DFT results

At the DFT-PBE level, ordered Ga₀.₇₅Al₀.₂₅Sb (No. 156) (+1.5% shear strain between [1-100] and [11-20]) shows an E_strain of 0.479 meV atom⁻¹ and a stress in shear of 0.390 GPa.
According to MACE-MPA-0 (machine-learned potential), Ta₂NbVC₃ (No. 160) has a V/N of 11.8 A^3/atom.
According to DFT-r2SCAN, zinc-blende SnC has a calculated minimum direct band gap of 0.973 eV.
At the DFT-r2SCAN level, ordered Ta₀.₇₅Nb₀.₂₅C (No. 12) shows a V/N of 11.2 A^3/atom.
At the DFT-r2SCAN level, Li₄SnCO₆ (No. 5) (at 16 GPa) shows a V/N of 8.9 A^3/atom.
According to PBE+D3(BJ), ordered GaSe₀.₂₅S₀.₇₅ (No. 156) (-1.6% biaxial strain in the (0001) plane) has a direction-averaged hole mass m_h (harmonic mean) of 0.384 m_e, an E_strain of 5.156 meV atom⁻¹ and a ⟨σ_∥⟩ (tension positive) of -2.193 GPa.
At the MACE-MPA-0 (machine-learned potential) level, HfSi (No. 65) (on the lattice of TiSi) (remark: without LO-TO splitting) shows a highest Γ-point phonon frequency of 422 cm-1.
At the SCAN level, MnFeNi₂ (No. 123) shows a D(E) averaged from about 0.2 eV below to about 0.2 eV above E_F of 0.666 states/eV per atom, a Fermi-surface average of v_F of 4.334 10⁵ m/s, a spin polarisation near the Fermi level of -55.01 % and a largest atomic spin magnetic moment of 3.667 Bohr magnetons.
According to DFT-PBEsol, BaSrHfTiO₆ (No. 47) has an electron effective mass m* of 0.61 m_e.
According to DFT-r2SCAN, a sheet of Sb2S3 has an ionization potential (IP) of 5.49 eV.
According to PET-MAD-S 1.6 (machine-learned potential), Rb₂LiRhBr₆ (No. 164) has an E_form of -1.52 eV per atom.
According to DFT-PBE, PbSi5C3Ge3 (P3m1) has a V/N of 17.3 A^3/atom.
At the rigid-ion Morse (force field) level, Ba₂SrZr₃O₉ (No. 65) (at 5 GPa) shows a V/N of 14.3 A^3/atom.
At the DFT-PBEsol level, a free-standing 2D crystal of Tl₄O₃ (-1% biaxial strain in its plane) shows an ionization potential (IP) of 4.49 eV.
According to DFT-PBE, ordered Ge₁.₅Si₁.₅N₄ (No. 174) (+1% biaxial strain in the (0001) plane) has an ε_⊥ (normal to the (0001) plane) of -0.390 %.
At the PET-MAD-S 1.6 (machine-learned potential) level, ZnPb₄SSe₄ (No. 107) shows a minimum optical phonon frequency ω_min at the Γ point (imaginary modes negative) of -123.1 cm-1.
According to DFT-PBE, a sheet of VSn2PtS8 has a magnetization M of 0.08 μB per atom.
According to DFT-PBE, hexagonal close-packed Os (-2% uniaxial strain along [11-20]) has a calculated band gap E_g of 0.00 eV. In the lab, unstrained Os (P63/mmc) shows a band gap of 0 eV (a metal, no gap).
According to DFT-PBE, Mg₁₄SiBi (No. 38) (-0.75% biaxial strain in the (001) plane) has a first-shell Mg bond distance (max.) of 3.328 Å and an ε_⊥ (normal to the (001) plane) of 0.696 %.
According to PW91, Hf3TiN4 (R-3m) has a D(E) averaged from about 0.2 eV below to about 0.2 eV above E_F of 0.327 states/eV per atom.
According to SevenNet-l3i5 (machine-learned potential), SrZrNi4P4 (C2/m) has an E_form of -0.84 eV per atom.
According to DFT (LDA), Mg2ZnO3 (P-3m1) (+1.2% biaxial strain in the (0001) plane) has a static ε_r of 13.8.
At the DFT-PBE level, Cd₇S₃Se₂Te₂ (No. 44) (+1% biaxial strain in the (010) plane) shows a calculated band gap E_g of 0.36 eV.
According to DFT-PBE, Pt₃Cd₃Ga₂ (No. 6) has a D(E) averaged from about 0.2 eV below to about 0.2 eV above E_F of 0.416 states/eV per atom.